Simulation summary

When tetragonal Ag2CuSnS4 (I-4) is calculated with r2SCAN, the Cu-site V_zz is -0.79 ×10²¹ V/m², the asymmetry parameter η of the Cu EFG tensor is 0.00, the magnitude of e²qQ/h at the Cu site is 4.22 MHz, the frequency of the uppermost Cu NQR line is 2.11 MHz, the Sn-site V_zz is -0.94 ×10²¹ V/m² and the asymmetry parameter η of the Sn EFG tensor is 0.00.

We ran r2SCAN on cubic ScNbW4 (F-43m) and found that its calculated E_g (with SOC) is 0.00 eV.

We ran r²SCAN+rVV10 on monoclinic SrYAuSe3 (C2/m) and found that its Y 4d orbital occupancy per atom is 1.8, its Au 5d orbital occupancy per atom is 9.7, its gold 5d band centre (filled states only, valence band top at zero) is -3.98 eV, its Se 4p orbital occupancy per atom is 4.9 and its selenium 4p band centre (filled states only, valence band top at zero) is -2.97 eV.

We ran r2SCAN on monoclinic KIn5S8 (C2/m) and found that its electron m* at 21° relative to [101] is 0.25 m0 and its electron effective mass perpendicular to that direction is 0.19 m0.